First-principles data

[DFT (PBE)] GdN (Fm-3m), (001) surface, 19.9 Å film: surface energy = 0.86 J m-2